DFT results

We ran PBEsol on MoAl4 (I4/m, no. 87) and found that its ρλ along the c-axis is 23.43 10⁻¹⁶ Ω m².
When Ca2AgCd (P4/mmm, no. 123) is calculated with r2SCAN, the ρλ along the c-axis is 10.54 10⁻¹⁶ Ω m².
We ran r2SCAN on ScAu2AgGa2 (P-3m1, no. 164) and found that its ρλ along the c-axis is 10.30 10⁻¹⁶ Ω m².
We ran r2SCAN on AlB2-type TaB2 (P6/mmm, no. 191) and found that its ρλ along the c-axis is 5.545 10⁻¹⁶ Ω m².